Simulation summary

Crystal	Space group	Functional	σ_abs/V for a small spherical nanoparticle in water at λ = 400–700 nm [μm²/μm³]	σ_abs/V for a small spherical nanoparticle in water at λ = 700–1350 nm [μm²/μm³]
BaCaAgAu	Amm2, orthorhombic	DFT (r2SCAN)	37	8.7